Computed values

| Compound | Space group | System | Method | Remark | Result |
|---|---|---|---|---|---|
| w-Al₀.₇₅Sc₀.₂₅N:Y with Y at 8.33% of cation sites | - | film orientation (0001), -2% biaxial strain, single quasi-random Al₃₂Sc₁₂Y₄N₄₈ supercell, mono-domain | r²SCAN+rVV10 | - | piezoelectric tensor component e33 at fixed internal coordinates -0.63 C/m²; e33^int 2.49 C/m²; unrelaxed-ion elastic constant C33 391 GPa |
| Si–O bond scission in Si(CH₃)(OH)₂–OH (low-k SiCOH cluster model) by HF together with H₃O⁺ in water | - | 1 M pre-complexed etchant, +3 explicit H2O, associative route | LC-ωPBE-D3(BJ)/SMD//B3LYP-D4 | this method missed its lab check; the change with temperature is unreliable | per-bond log10 TST rate (rate in s⁻¹) for 1 M preassociated etchant at T = 80 °C 1.0 |
| Ge | Fd3̄m, cubic | C substituting for Ge at an intrinsic stacking fault (ISF) on (111), charge state 0 | r²SCAN (VASP) | - | net atomic charge of C from Bader analysis, site nearest the fault plane -1.2 e; minimum C–Ge separation for the site nearest the fault plane 2.105 angstrom; C off-site displacement (site nearest the fault plane) 0.02 angstrom; Bader charge on C in the bulk-like region far from the fault -1.1 e; smallest carbon–germanium separation well away from the fault 2.112 angstrom; off-site shift Δr(C) at a site remote from the fault 0.00 angstrom |
| amorphous In-Ga-Zn-O (In:Ga:Zn = 4:2:3) | - | Zn atom (bonded to 3 O; to 4 O without the defect; 1.73 Å from the defect) at an O vacancy holding one H (charge -1; as H on metal; the missing O was bonded to 2 In and 2 Ga; nearest metals In at 1.5 Å, Zn at 1.7 Å, In at 2.3 Å, Ga at 2.8 Å and Ga at 3.7 Å) | LAK on r²SCAN geometries | such values missed their lab check; a learned potential made the glass; metals trap two of the electrons, and in HSE06 such forms are almost never as stable as charge +1; the sign means little, as η is near 1 | ⁶⁷Zn C_Q 20.8 MHz |
| WSi2 | I4/mmm | La migration by the vacancy mechanism, on Si's site, paired with a vacancy of Si | optB86b-vdW on r²SCAN geometries | the same calculation in r2SCAN missed its lab check; may not be converged with the cell's size; an upper bound | activation energy of diffusion at a fixed vacancy concentration -0.45 eV |
| otherwise H-covered Si0.5Ge0.5(001)-2×1 | - | reaction SiH2Cl2(g) → SiH2Cl* + Cl* (dissociative adsorption) at the two atoms of one dimer (bare Si and bare Si), 2.46 nm² cell | transition-state theory on rev-vdW-DF2//r²SCAN+rVV10 | r2SCAN+rVV10 missed its lab check on barriers; one random arrangement of the alloy | log10 of the rate constant in s⁻¹ from the adsorbed state at 800 °C 11.0; log10 of the rate constant in s⁻¹ from the adsorbed state at 1000 °C 11.1 |
| oxygen vacancy (V_O) in amorphous indium gallium zinc oxide with In:Ga:Zn = 4:1:1 | - | - | DD-PBE0 | a learned potential made the glass; not checked against measurements; only 8 of 28 sites gave a value; in r2SCAN it would probably ionise first at most sites; a larger cell would probably lower r2SCAN's barrier at most sites | SD over sites of the lowest one-hop vacancy diffusion barrier, charge state 0 0.77 eV |
| gas-phase dissociative ionization e⁻ + Mo(O)MeCl → Mo(O)Me + Cl⁺ + 2 e⁻ | - | - | B2GP-PLYP-D3(BJ)//ωB97X-D3(BJ) | not checked against measurements | 0 K thermochemical threshold energy 17.59 eV |
| loss of one H atom from adsorbed CHOH to the Ru(101̄1) surface, leaving COH* and H* | - | - | rev-vdW-DF2 | this method missed its lab check | E_a from the adsorbed reactant 0.06 eV |
| pair of neutral Se and Xe atoms in vacuum | - | lowest electronic state found, unrestricted calculation | scalar-relativistic r²SCAN | - | total spin squared ⟨S²⟩ at an interatomic distance of 2.2 Å 0.00; total spin squared ⟨S²⟩ at an interatomic distance of 2.4 Å 0.00; total spin squared ⟨S²⟩ at an interatomic distance of 2.6 Å 0.00; total spin squared ⟨S²⟩ at an interatomic distance of 2.8 Å 2.01; total spin squared ⟨S²⟩ at an interatomic distance of 3 Å 2.01; total spin squared ⟨S²⟩ at an interatomic distance of 3.25 Å 2.01 |
| rutile-phase TiO₂ with 1 substitutional Zr on the Ti sublattice per 8-formula-unit supercell | - | pseudomorphic (101) film on MoO₂, P1 symmetry | PBEsol | not checked against measurements; for one orientation of the dopants | lowest optical phonon frequency ω(Γ) for the 24-atom cell with no LO-TO correction 47 cm^-1; maximum optical phonon frequency at Γ (24-atom cell, LO–TO splitting neglected) 770 cm^-1 |
| amorphous ZrO2 on amorphous Al2O3 | - | O atom (bonded to 1 H at 0.98 Å and 2 Al at 1.77 to 1.92 Å; bonded to the added H; 2.6 Å into the amorphous Al2O3 from the interface) at interstitial H (charge +1; 1.6 Å into the amorphous Al2O3 from the interface) in a stack | r²SCAN ΔSCF on HSE06 geometries | atoms' shifts narrowly missed their lab check; one small model of the interface | O 1s core-level shift (CLS) referenced to the same atom in the defect-free cell 2.36 eV |
| reaction IrH(PF3)4(g) + 5 Al(CH3)3(g) + 13 H2(g) → IrAl(s) + 4 AlF3(g) + 15 CH4(g) + 4 PH3(g) | - | - | rev-vdW-DF2 | this method missed its lab check, putting depositions too far uphill | ZPE-uncorrected reaction energy (electronic energies only) -19.18 eV; free energy change of the reaction at 200 °C, 1 bar of each gas -20.13 eV; free energy change of the reaction at 300 °C, 1 bar of each gas -20.57 eV; free energy change of the reaction at 400 °C, 1 bar of each gas -20.94 eV |
| NiSi | Pnma | Ti on Si's site | optB86b-vdW on r²SCAN geometries | not checked against measurements | dissolution energy of Ti with elemental bulk Ti and Si as reference states 0.55 eV |
| the gas-phase reaction SiCl3(NEt2) → SiHCl3 + EtN=CHMe | - | - | r²SCAN-D4//PBE0-D3(BJ) | not checked against measurements | single-step enthalpy barrier at 298 K 266.1 kJ/mol |
| SF₄-adsorbed hydroxylated α-Al₂O₃ (0001) surface, 15.3 bridging OH groups/nm² | - | molecular adsorbate, areal density 0.73 nm⁻² | rev-vdW-DF2//r²SCAN+rVV10 | not checked against measurements | E_ads (negative for stable adsorption) -0.74 eV |